{"compound": "amorphous InGaZnO4 quenched at 3 K/ps", "system": "H atom (of a hydroxyl; nearest O at 0.991 and 1.74 Å; its O has Zn at 2.02 Å (which has 4 O), Ga at 2.16 Å (5 O), In at 2.32 Å (6 O)) at interstitial H (charge +1; as a hydroxyl; nearest metals Zn at 2.4 Å, Zn at 2.5 Å, In at 2.6 Å, Ga at 2.9 Å and In at 3.0 Å)", "method": "r2SCAN", "remark": "such values missed their lab check, which had only other elements; a learned potential made the glass; includes a lasting rearrangement of the glass", "²H quadrupolar coupling constant (C_Q) [MHz]": 0.218, "EFG asymmetry parameter η": 0.05}